Calculated properties

Q: What does binary-encounter-Bethe (BEB) theory on Hartree-Fock orbitals with an ωB97M-V threshold give for gaseous IrH(PF3) (name: hydrido(trifluorophosphine)iridium) (remark: not checked against measurements; Hartree-Fock's electronic state may differ from DFT's)?
A: The electron-impact ionization rate coefficient (Maxwellian electrons, kT = 2 eV) is 5.2e-16 m³/s, the electron-impact ionization rate coefficient (Maxwellian electrons, kT = 3 eV) is 3.3e-15 m³/s, the electron-impact ionization rate coefficient (Maxwellian electrons, kT = 5 eV) is 1.8e-14 m³/s and the electron-impact ionization rate coefficient (Maxwellian electrons, kT = 10 eV) is 8.3e-14 m³/s.